brookite TiO2 (Pbca), +1.6% uniaxial strain along [001], other dimensions held
functional: r2SCAN+D3(BJ)-ATM
E_strained − E_unstrained: 2.708 meV atom⁻¹
longitudinal stress in uniaxial tension (+) or compression (−): 4.975 GPa

Zn2Mg2SeTe3 (R3m, no. 160)
functional: DFT (PBEsol)
lowest optical-branch frequency at the BZ center (negative for an imaginary mode): 28.47 cm⁻¹
average high-frequency dielectric constant: 6.946
polarization-averaged long-wavelength refractive index: 2.636
Δn (ne − no): -0.091

SrCuAgTe2 (I-4m2, no. 119)
functional: optPBE-vdW
mixing enthalpy with respect to I4/mmm SrAg2Te2 and I4/mmm SrCu2Te2: 30.88 meV atom⁻¹

Al4CSO3 (Cmc21, no. 36)
functional: DFT-LDA
formation energy per atom: -2.17 eV/atom

SnSiO3 (R-3, no. 148)
functional: DD-r2SCANH
calculated lowest direct band-gap energy E_dir: 4.853 eV

Rb2SiSe3 (P-1, no. 2)
functional: MACE-MPA-0 (machine-learned potential)
remark: doubtful
bulk elastic modulus: 14 GPa

GeSiO4 (C2221)
functional: DFT (PBEsol)
cell volume per atom: 14.6 A^3/atom

YVO4 (P2/c)
functional: HSE06 hybrid DFT
calculated lowest direct band-gap energy E_dir: 3.837 eV
measured: YVO4 (I41/amd): band gap = 3.8 eV

CaRu2Al3 (P4/mmm, no. 123)
functional: r2SCAN+rVV10
remark: doubtful: it includes the strain energy of another functional's geometry
formation energy per atom: -0.53 eV/atom

YSc3Al4Si4 (Cm, no. 8)
functional: SevenNet-0 (machine-learned potential)
remark: without LO-TO splitting
top zone-centre optical mode: 329 cm⁻¹

Y2Ga2Se (C2/m)
functional: r2SCAN meta-GGA
density of states within about 0.4 eV of the Fermi energy: 0.224 states/eV per atom

Sn2SSeTe2 (P3m1)
functional: r2SCAN+rVV10
bulk elastic modulus: 30 GPa